Formula	Case	Functional	Remark	net Cu growth per cycle at 200 °C [atoms/nm²]
thermal ALD of Cu on Cu(111) using Cu(hfac)(cod) followed by (CH3)2NNH2	doses: 10 Pa for 2 s then 100 Pa for 10 s, with 5 s purges, cod: 1,5-cyclooctadiene, hfac: hexafluoroacetylacetonate	a mean-field microkinetic model on optB88-vdW//rev-vdW-DF2 (worse than guessing on published processes)	this model missed its lab check; the precursor already loosens a ligand as it lands; the model has no sink for the precursor's carbon, so any that stays limits growth; unlimited, CVD-like growth from an endless supply of gas, with solid C favoured; not yet steady	0.32